First-principles data

Formula  Space group  System  Method  Result
Si  -  C_{i}-N_{Si} associate, charge -1, C1 symmetry, atom: the defect's C, with 4 Si as neighbours  r²SCAN  largest principal self-force constant with all other atoms frozen 16.4 eV/Å²; on-site force constant along the intermediate principal axis (all other atoms fixed) 14.8 eV/Å²; self-force constant along the softest principal axis with the rest of the lattice frozen 12.6 eV/Å²
alpha-quartz SiO2  P3221  N on O's site, charge 0, C1 symmetry, atom: the defect's N, with 2 Si as neighbours  r²SCAN  largest principal self-force constant with all other atoms frozen 48.8 eV/Å²; on-site force constant along the intermediate principal axis (all other atoms fixed) 10.4 eV/Å²; self-force constant along the softest principal axis with the rest of the lattice frozen 5.57 eV/Å²
4H-SiC  -  H_{i}-P_{C} associate, 4H polytype, charge 0, Cs symmetry, atom: the defect's H, with 3 Si as neighbours  r²SCAN  largest principal self-force constant with all other atoms frozen 14.7 eV/Å²; on-site force constant along the intermediate principal axis (all other atoms fixed) 7.52 eV/Å²; self-force constant along the softest principal axis with the rest of the lattice frozen 6.39 eV/Å²; decrease in harmonic zero-point energy on replacing hydrogen with deuterium 85 meV
monoclinic HfO2  -  point defect O_{i}, charge -2, C1 symmetry, atom: the defect's O, with 3 Hf and 4 O as neighbours  r²SCAN  largest principal self-force constant with all other atoms frozen 22.2 eV/Å²; on-site force constant along the intermediate principal axis (all other atoms fixed) 17.6 eV/Å²; self-force constant along the softest principal axis with the rest of the lattice frozen 7.07 eV/Å²